β-ZrF4(100), reaction ZrH* + F* + SiH4(g) → ZrH2* + SiH3F(g) at a top Zr atom (originally bonded to 6 F), 1.54 nm² cell; rev-vdW-DF2//r2SCAN+rVV10 (remark: not checked against measurements); reaction energy of the ligand uptake step 1.00 eV
amorphous ZrF4, reaction ZrCl* + F* + HCl(g) → ZrCl2* + HF(g) at a top Zr atom (originally bonded to 6 F), 1.39 nm² cell; rev-vdW-DF2//r2SCAN+rVV10 (remark: not checked against measurements; a state may be metastable; one site of one small amorphous model); reaction energy of the ligand uptake step 0.57 eV
HfF4(100), reaction Hf* + F* + HCl(g) → HfCl* + HF(g) at a top Hf atom (originally bonded to 6 F), 1.52 nm² cell; r2SCAN+rVV10 (remark: not checked against measurements); reaction energy of the ligand uptake step 0.24 eV
surface-chlorinated monoclinic HfO2(-111) (Cl coverage: 9.2 atoms/nm²), reaction Hf(HCOO)2* + Cl* + HCOOH(g) → Hf(HCOO)3* + HCl(g) at a top Hf atom (originally bonded to 4 O and 3 Cl), cell area 1.31 nm²; ωB97M-V//r2SCAN+rVV10 (remark: not checked against measurements; includes the strain of a crowded layer; may include a rearrangement of the surface); reaction energy of the ligand uptake step -0.30 eV
fluorinated α-Al2O3(0001) with 10.2×10¹⁴ F/cm², reaction Al(C2H5)2* + F* + Zn(C2H5)2(g) → Al(C2H5)3* + ZnF(C2H5)(g) at a top Al atom (originally bonded to 3 F and 3 O), 1.37 nm² cell of a rebuilt version of the surface; HSE06-D3(BJ)//r2SCAN+rVV10 (remark: not checked against measurements; a state may be metastable; the starting site has a lower form; the surface has many rebuilt forms, and lower ones may exist); reaction energy of the ligand uptake step 1.07 eV
bare (10-10) surface of wurtzite ZnO, reaction Zn* + CH3COOH(g) → Zn(CH3COO)* + H* (on O) at a top Zn atom (originally bonded to 3 O), cell area 1.34 nm²; r2SCAN+rVV10 (remark: not checked against measurements); reaction energy of the ligand uptake step -2.38 eV
amorphous-state AlOF, reaction AlH* + F* + H2(g) → AlH2* + HF(g) at a top Al atom (originally bonded to 4 F and 2 O), 1.39 nm² cell of a rebuilt version of the surface; RPBE//r2SCAN+rVV10 (remark: not checked against measurements; a state may be metastable; one site of one small amorphous model); reaction energy of the ligand uptake step 1.81 eV
F-covered monoclinic ZrO2(-111), 18.0 F atoms/nm², reaction Zr(acac)3* + F* + Hacac(g) → Zr(acac)4* + HF(g) at a top Zr atom (originally bonded to already come out onto the surface, 6.4 Å from its site, and has 6 F), 1.33 nm² cell of a rebuilt version of the surface; RPBE//r2SCAN+rVV10 (remark: not checked against measurements; a state may be metastable; crowded by its periodic images; includes a rearrangement of the surface; the surface has many rebuilt forms, and lower ones may exist; the surface is metastable, as it has a lower form); reaction energy of the ligand uptake step 1.24 eV